Relaxed structures from a DFT study of the gas-phase silylation MoF5 + SiHCl3 → Mo(SiCl3)F4 + HF

They can include metastable forms and fragments. Learned potentials proposed many of the starting structures.

A free molecule (3 Cl, 4 F, 1 Mo and 1 Si atoms, doublet), relaxed in ωB97X-D3(BJ):
9
pbc="F F F"
Mo 0.792 0.817 0.381
Cl -1.258 -0.708 -2.42
Si -0.854 -0.872 -0.452
Cl -0.039 -2.679 -0.063
Cl -2.531 -0.552 0.629
F 0.611 -0.028 2.049
F -0.082 2.267 0.995
F 2.465 0.171 0.209
F 0.896 1.584 -1.328

The reactants' complex (3 Cl, 5 F, 1 H, 1 Mo and 1 Si atoms, doublet), relaxed in ωB97X-D3(BJ):
11
pbc="F F F"
Mo 0.759 1.175 0.821
F 1.985 2.517 0.736
F 1.776 -0.253 1.291
F 1.045 0.726 -0.991
F -0.775 2.017 0.35
F 0.417 1.527 2.622
Cl -1.971 -3.278 -1.024
Si -0.911 -1.56 -1.058
H 0.494 -1.818 -1.361
Cl -1.04 -0.827 0.896
Cl -1.78 -0.228 -2.281
